Simulation summary

BEEF-vdW gives a neutral Pd vacancy (next to 10 Au and 2 Pd) in Pd3Au7 (space group C2/m) (30-atom cell, Au-rich) (remark: doubtful: it includes the strain energy of another functional's geometry) a defect formation enthalpy ΔH_f of 0.44 eV. HSE06 gives Hf2TiRu4Al (space group #47) a density of states N(E) averaged over approximately E_F ± 0.4 eV of 0.257 states/eV per atom, an isotropic shear modulus μ (Hill approximation) of 119.8 GPa, a Hill-averaged Young's modulus of 304.8 GPa, a maximum zone-centre vibrational frequency of the computational cell of 313.0 cm-1, a ν (Hill average) of 0.272 and an aggregate compressional wave velocity V_P of 5.806 km/s. PBEsol predicts that a (10-10) slab of La3Pt2NiIn3 (space group #189) (film 19.7 angstroms in thickness) has an E_surf of 1.24 J/m². r2SCAN gives the neutral point defect V(Ni) (9-fold site) in Hf3Ni4Si2 (space group #157) (27 atoms/cell) a mean radial displacement of the defect's first coordination shell (positive outward) of -0.057 angstrom and a largest displacement magnitude among host-lattice atoms of 0.276 angstrom. HSEsol gives a (100) slab of Cd4HgSeTe4 (space group #44) (film 4.5 angstroms in thickness) an electron affinity χ of 3.41 eV. MACE-MPA-0 (machine-learned potential) gives FeRhPdZn (space group #216) a frequency of the lowest Γ-point optical mode (negative values denote imaginary frequencies) of 150.3 cm-1. PBEsol predicts that a (11-20) slab of AuAgCuIn (space group #156) (film 7.5 angstroms in thickness) has an E_surf of 0.73 J/m². HISS predicts that a (11-20) slab of RuCo3 (space group #187) (film 3.8 angstroms in thickness) has a density of states N(E) averaged over approximately E_F ± 0.2 eV of 0.180 states/eV per atom, a spin polarization ratio near the Fermi energy of 38.09 % and a largest local magnetic moment (spin contribution) of 2.348 μB.